First-principles data

| crystal | symmetry | system | method | remark | result | measured |
|---|---|---|---|---|---|---|
| Mg5Co2O7 | C2/m | - | r2SCAN+U | - | density 4.42 g/cm³; energy above competing phases 1 meV/atom | - |
| TlCuZrSe₃ | Cmcm, No. 63 | - | HSE06 under pressure (with r2SCAN's cells and pressures) | - | HSE06 gap's slope with the logarithm of the volume 0.21 eV; least direct HSE06 gap's slope with the logarithm of the volume 0.22 eV; size of the slope of the HSE06 band gap with the logarithm of the volume 0.21 eV | - |
| BaBiO2I | Cmcm | gap: HSE06, wavelength: 589, thickness: 500 | an independent-particle absorption spectrum (r2SCAN+rVV10, shifted to HSE06's gap) | - | calculated height of the onset of absorption above the band gap 0.46 eV; spread of the onset of absorption between polarisations 0.27 eV; absorption coefficient at 589 nm 0.00 per μm; limiting solar efficiency of a film 500 nm thick 0.0 %; refractive index at 589 nm 2.19; birefringence at 589 nm 0.112 | - |
| YAl(BO3)2 | R-3 | - | G0W0 with the Bethe-Salpeter equation (from r2SCAN) | estimated for the indirect exciton, with the direct one at 7.52 eV | calculated optical gap by G0W0 and the Bethe-Salpeter equation 7.40 eV | - |
| UCu2Ge2 | I4/mmm | - | r2SCAN | - | density 9.91 g/cm³; energy above competing phases -73 meV/atom; cohesive energy 4.54 eV/atom; states at Fermi level 0.36 per eV per atom | - |
| Na₂Co₂O₅ | Ccc2, No. 37 | - | r2SCAN+rVV10 | - | energy of formation -1.3 eV per atom | - |
| Ca₅Ga₂As₆ | Pbam, No. 55 | - | r2SCAN | - | net moment 0.0 μB per atom | - |
| Re₃P | Cmcm, No. 63 | - | PBE | - | density 17.35 g/cm³; energy above competing phases 149 meV/atom; cohesive energy 6.83 eV/atom; states at Fermi level 0.57 per eV per atom | - |
| Ba₄LaSbSe₄ | P4/nmm, No. 129 | - | PBE | - | volume 36 Å³ per atom | - |
| MgP₄ | P4₁2₁2, No. 92 | - | DD-r2SCANH | - | excess of the least direct gap over the band gap by DD-r2SCANH 0.01 eV | - |
| Ba₃CoNb₂O₉ | P3̄m1, No. 164 | - | PBEsol+DMFT at 600 K, paramagnetic | - | largest instantaneous local moment along one axis by DMFT 2.89 μB; paramagnet's largest lasting local moment along one axis by DMFT 2.9 μB; gap of the paramagnet by DMFT 2.2 eV | - |
| Ca₂ThBr₆ | P2₁/m, No. 11 | - | HSE06 | - | calculated least direct gap 0.89 eV | - |
| fergusonite-type NdTaO₄ | - | - | HSE06 | 4f levels left out | calculated band gap 5.8 eV | - |
| MgFeInS4 | Imma | - | r2SCAN | - | calculated least direct gap 0.96 eV | - |
| K₂BaGeSe₄ | I4̄2m, No. 121 | - | HSEsol | - | energy of formation -1.3 eV per atom | - |
| zircon-type YCrO₄ | - | - | r2SCAN+U+rVV10 | - | density 4.34 g/cm³; energy above competing phases -7 meV/atom | - |
| NiPdF₄ | P2₁/c, No. 14 | - | r2SCAN | - | shear modulus 47 GPa; Young's modulus 125 GPa | - |
| YFe₂Co₃ | P6/mmm, No. 191 | - | r2SCAN | - | energy of formation -0.1 eV per atom | - |
| GeHCl3 | Pnma | - | r2SCAN+D4 | - | lattice energy 46.7 kJ/mol | - |
| TiNiAl | P4122 | - | r2SCAN | - | energy of formation -0.6 eV per atom | - |
| Tl2Hg2CdTe4 | Cc | - | HSE06 | - | calculated least direct gap 1.08 eV | - |
| VIBr | Pca2₁, No. 29 | - | HSE06 | - | calculated band gap 3.3 eV | - |
| EuTcB₄ | Cmmm, No. 65 | - | r2SCAN | - | density 7.63 g/cm³; energy above competing phases -24 meV/atom; cohesive energy 6.03 eV/atom; states at Fermi level 0.41 per eV per atom | - |
| K₂FeO₃ | C2/c, No. 15 | - | r2SCAN | - | net moment 0.0 μB per atom | - |
| Cu₂CrF₉ | C2/c, No. 15 | - | r2SCAN+U | - | energy of formation -2.1 eV per atom | - |
| Tl2SnS3 | C2/m | - | r2SCAN+rVV10 | - | calculated least direct gap 1.13 eV | band gap 1.44 eV (monoclinic) |
| W2CrB6 | Cmcm | - | r2SCAN | - | volume 9 Å³ per atom | - |
| BaAlO(BO₃) | Pnma, No. 62 | - | r2SCAN | - | density 4.78 g/cm³; energy above competing phases 60 meV/atom; cohesive energy 6.37 eV/atom | - |
| CdS₂O₇ | P2₁2₁2₁, No. 19 | - | r2SCAN | - | net moment 0.0 μB per atom | - |
| Ra₃Tm₄O₉ | R3̄, No. 148 | - | r2SCAN | - | energy of formation -3.5 eV per atom | - |
| NaGeAsO₅ | C2/c, No. 15 | - | PBEsol | - | density 4.74 g/cm³ | - |
| CuSn3S6 | P-3m1 | - | r2SCAN | - | net moment 0.0 μB per atom | - |